Computed values

| Formula | Symmetry | System | Theory | Formation enthalpy [eV] |
|---|---|---|---|---|
| Cd3Zn4S4Se3 | R3m | neutral interstitial oxygen (O_i), 42-atom cell, from the pure elements | PBEsol | 0.2 |